DFT results

rhombohedral Ge4P3H7 (R3)
functional: HSE06 with spin-orbit coupling
excess of the least direct gap over the band gap by HSE06 with spin-orbit coupling: 0.24 eV
narrowing of HSE06's band gap by spin-orbit coupling: 0.04 eV

orthorhombic LaThTe2Cl3 (Cmcm)
functional: HSE06 with spin-orbit coupling
excess of the least direct gap over the band gap by HSE06 with spin-orbit coupling: 0.00 eV
narrowing of HSE06's band gap by spin-orbit coupling: 0.33 eV

monoclinic Hf3Se2S4 (C2/m)
functional: HSE06 with spin-orbit coupling
excess of the least direct gap over the band gap by HSE06 with spin-orbit coupling: 0.69 eV
narrowing of HSE06's band gap by spin-orbit coupling: 0.08 eV

tetragonal AcNbO4 (I41/a)
functional: HSE06 with spin-orbit coupling
excess of the least direct gap over the band gap by HSE06 with spin-orbit coupling: 0.06 eV
narrowing of HSE06's band gap by spin-orbit coupling: 0.04 eV

CsCdSb (P63/mmc)
functional: HSE06 with spin-orbit coupling
excess of the least direct gap over the band gap by HSE06 with spin-orbit coupling: 0.00 eV
narrowing of HSE06's band gap by spin-orbit coupling: 0.22 eV

defect chalcopyrite CdGa2Te4 (I-4)
functional: HSE06 with spin-orbit coupling
excess of the least direct gap over the band gap by HSE06 with spin-orbit coupling: 0.00 eV
narrowing of HSE06's band gap by spin-orbit coupling: 0.32 eV

tetragonal Li2SrAs2 (I4/mmm)
functional: HSE06 with spin-orbit coupling
excess of the least direct gap over the band gap by HSE06 with spin-orbit coupling: 0.70 eV
narrowing of HSE06's band gap by spin-orbit coupling: 0.00 eV

hexagonal Na5MgGeSb (P-6m2)
functional: HSE06 with spin-orbit coupling
excess of the least direct gap over the band gap by HSE06 with spin-orbit coupling: 0.00 eV
narrowing of HSE06's band gap by spin-orbit coupling: 0.08 eV

cubic ordered Mg0.5Cd0.5S (F-43m)
functional: HSE06 with spin-orbit coupling
excess of the least direct gap over the band gap by HSE06 with spin-orbit coupling: 0.00 eV
narrowing of HSE06's band gap by spin-orbit coupling: 0.03 eV

orthorhombic SrBiO2I (Cmcm)
functional: HSE06 with spin-orbit coupling
excess of the least direct gap over the band gap by HSE06 with spin-orbit coupling: 0.18 eV
narrowing of HSE06's band gap by spin-orbit coupling: 0.18 eV

HgCdS2 (P-4m2)
functional: HSE06 with spin-orbit coupling
excess of the least direct gap over the band gap by HSE06 with spin-orbit coupling: 0.00 eV
narrowing of HSE06's band gap by spin-orbit coupling: 0.01 eV

AgBiSe2 (P-3m1)
functional: HSE06 with spin-orbit coupling
excess of the least direct gap over the band gap by HSE06 with spin-orbit coupling: 0.55 eV
narrowing of HSE06's band gap by spin-orbit coupling: 0.40 eV